DFT results

r2SCAN run on ScZrRuAg (P4mm) finished: small-sphere absorption in water over the 400–700 nm range = 15 μm²/μm³, small-sphere absorption in water over the 700–1350 nm range = 6.1 μm²/μm³
r2SCAN+rVV10 run on Ca3InAs3 (Pnma) finished: B/G ratio = 1.59, longitudinal speed of sound = 4.64 km/s, vt = 2.71 km/s, mean sound velocity vm = 3.01 km/s, Debye temperature = 304 K, minimum lattice thermal conductivity = 0.65 W/(m·K)
r2SCAN+rVV10 run on La2RhTe (P21/m) finished: R at λ = 450 nm = 41 %, R at λ = 550 nm = 37 %, R at λ = 633 nm = 38 %, R at λ = 650 nm = 38 %
r2SCAN+rVV10 run on BiRhY2 (#11) finished: R at λ = 450 nm = 45 %, R at λ = 550 nm = 46 %, R at λ = 633 nm = 49 %, R at λ = 650 nm = 49 %
r2SCAN run on PdRh3Sr2Sb4 (#115) finished: bare intraband plasma frequency ħω_p = 4.21 eV, smallest principal value of unscreened ħω_p = 2.85 eV, lowest plasmon frequency = 14.27 eV, −ε1/ε2 at 633 nm = 0.48, solar energy absorption of an opaque layer = 41 %, daylight transmission at 10 nm thickness = 48 %
r2SCAN run on ZnMg2O3 (#36) finished: modulus of rigidity = 47.4 GPa, elastic modulus (E) = 127 GPa, Poisson's ratio ν = 0.34, crystal density = 3.80 g cm⁻³, modulus of hydrostatic compression = 132 GPa, elastic anisotropy (universal index) = 0.05
r2SCAN+rVV10 run on ScCuAgSe3 (#63) finished: density of states at the Fermi level = 0.54 per eV per atom
r2SCAN run on Au4MgSc2Sr (#166) finished: bare intraband plasma frequency ħω_p = 3.31 eV, smallest principal value of unscreened ħω_p = 3.23 eV, lowest plasmon frequency = 11.48 eV, −ε1/ε2 at 633 nm = 0.86, solar energy absorption of an opaque layer = 35 %, daylight transmission at 10 nm thickness = 41 %